Calculated properties

Al₃P₂As (space group C222, orthorhombic) by PET-OMAD-S (machine-learned potential) => θD from the mean sound velocity 449.8 K
BeZnS₂ (space group Pmc2₁, orthorhombic) by PET-MAD-S 1.6 (machine-learned potential) => lowest ω_opt(Γ) (< 0 if imaginary) 81.63 cm^-1, κl,avg (300 K) 22.39 W/(m·K), lattice thermal conductivity (κxx + κyy + κzz)/3 at 300 K with one isotope per element 23.90 W/(m·K)
TaFe₄Pd (space group F4̄3m, cubic) by r2SCAN+rVV10 => net magnetization 1.51 Bohr magnetons per atom
Ag2HgSiTe4 (space group I-42m) by r2SCAN+rVV10 => E_form -0.10 eV per atom
GaAlN₂ (space group R3̄m, rhombohedral), +1.5% shear, axes [0001] and [11̄00] by PBEsol on HSE06 bands + SOC => isotropically averaged electron mobility μe at 300 K 564.6 cm2/V·s [experiment: Al0.5Ga0.5N (alloy, P63mc): electron mobility 74 cm²/(V s) (film, 4.4e+18 carriers per cm³, n-type, Si-In co-doped)]
SrAu₂GeSn (space group Imm2, orthorhombic) by HSE06 hybrid DFT => lowest ω_opt(Γ) (< 0 if imaginary) 39.45 cm^-1
rhombohedral Al₄C₃, ε_biax = -3% in the (101̄0) plane by HSE06 hybrid DFT => calculated Eg (direct) 2.712 eV
ScPdP (space group F4̄3m, cubic) by SevenNet-l3i5+D3(BJ) (machine-learned potential) => E_form -0.98 eV per atom
Hf₃TiRh₂ (space group P4mm, tetragonal), ε_biax = -2.25% in the (001) plane, all other strains zero by PET-OMAD-S (machine-learned potential) => lowest ω_opt(Γ) (< 0 if imaginary) 71.89 cm^-1
ZnPbSnSe3 (space group P3m1) by DFT-LDA => calculated Eg 0.00 eV
Zr₈LiPdAg₂ (space group I4/mmm, tetragonal), +4.5% shear, axes [100] and [001] by HSE12 => calculated Eg 0.00 eV
Na₂TlBiI₃Br₃ (space group P1, triclinic) by DFT (PBEsol) => directionally averaged hole effective mass (harmonic mean) 0.808 m_0, polycrystalline shear modulus in the Voigt-Reuss-Hill approximation 4.12 GPa, E_Hill 11.26 GPa, maximum zone-centre phonon frequency ω_max of the modelled cell 157.1 cm^-1, formation energy referenced to the R3 phases of Na₂TlBiI₆ and Na₂TlBiBr₆ 10.58 meV per atom, polycrystalline Poisson's ratio ν (Hill average) 0.365
In₆Al₂O (space group Fm3̄m, cubic), in the Sc₆Al₂O lattice by r2SCAN meta-GGA (remark: without LO-TO splitting) => maximum zone-center phonon frequency (no LO-TO splitting) 288 cm^-1
Hf₂TiN (space group Immm, orthorhombic) by r2SCAN+SOC => electronic density of states near the Fermi level (within about 0.2 eV) 0.497 states/eV per atom, ⟨vF⟩ 3.709 10⁵ m/s
In4AlAs5 (space group I-4m2) by HSE06 hybrid DFT => calculated Eg (direct) 0.767 eV
Cr₂MoRh₆Pt₃ (space group C2/m, monoclinic) by DFT (PBEsol) => K0 278 GPa
B20 PtAl (space group P2₁3, cubic) by HSE06 hybrid DFT (remark: without LO-TO splitting) => maximum zone-center phonon frequency (no LO-TO splitting) 347 cm^-1
SnGe₃Si₂N₈ (space group R3m, rhombohedral) by r2SCAN meta-GGA => volume per atom 9.9 Å³ per atom
Ta3Ni (space group P4/mmm) by DFT (PBEsol) (remark: doubtful: the cell is unstable against strain in DFT) => C11 269.0 GPa, C12 183.8 GPa, C13 179.0 GPa, C33 312.8 GPa, C44 55.67 GPa
NbNi (space group P2₁/m, monoclinic), in the MoNi lattice by DFT (PBEsol) => electronic density of states near the Fermi level (within about 0.2 eV) 0.989 states/eV per atom, ⟨vF⟩ 3.277 10⁵ m/s, Drude plasma energy ħω_p averaged over directions 5.895 eV, ρ0λ averaged over transport directions 6.282 10⁻¹⁶ Ω m²
HfZrTiTeS₅ (space group P1, triclinic) by rVV10 (remark: doubtful) => electron effective mass 0.68 m_0
Y2NS (space group P63/mmc) by r2SCAN meta-GGA => calculated Eg 0.00 eV
ScBiSe3 (space group P21/m) by HSE06 hybrid DFT => volume per atom 28.7 Å³ per atom
Mg₄ZnCdSe₆ (space group C2/m, monoclinic) by DFT (PBEsol) => theoretical density 5.104 g/cc, mean distance to the closest neighbouring atom 2.702 Å, length of lattice vector a 20.00 Å, lattice constant b 3.861 Å, c-axis length 6.693 Å, conventional unit-cell parameter β 109.4 degrees
NbMoCN (space group R3m, rhombohedral), P = 5 GPa by PBEsol+DMFT => calculated Eg 0.00 eV
Na₃ClBr₂ (space group P3̄m1, trigonal) by DFT (PBEsol) => E_form -1.72 eV per atom
HfZrMoNi (space group P4mm, tetragonal) by vdW-DF2 => calculated Eg 0.00 eV
W₃VSe₄Te₄ (space group Pmm2, orthorhombic) by r2SCAN+rVV10 => theoretical density 8.525 g/cc, mean distance to the closest neighbouring atom 2.582 Å, length of lattice vector a 3.429 Å, lattice constant b 13.64 Å, c-axis length 5.948 Å, mean distance d_avg of the 6 nearest atoms from the V site 2.571 Å
MgAl₂GeN₄ (space group I4̄2m, tetragonal) by N12 => K0 189 GPa
cubic Laves phase ZrCo₂, uniaxial strain ε = -0.8% along [001] by TM => electronic density of states near the Fermi level (within about 0.2 eV) 1.253 states/eV per atom, E_strain 0.593 meV per atom, stress along the uniaxial loading direction (positive for tension) -1.772 GPa
AuAg2Zn (space group I-4m2) by r2SCAN meta-GGA => bulk resistivity at room temperature 6.0 micro-ohm cm
In₂GaAlAs₄ (space group P3m1, trigonal) by r2SCAN meta-GGA (remark: without LO-TO splitting) => maximum zone-center phonon frequency (no LO-TO splitting) 361 cm^-1